| compound | symmetry | method | result |
|---|---|---|---|
| triclinic Si2Sb2Te3Se3 | P1 | r2SCAN | hole mass (harmonic mean over directions) 0.719 m_e |
| Ti2W3N5 | P-6m2 | PBEsol | density of states within about 0.2 eV of the Fermi level 0.304 states/eV per atom |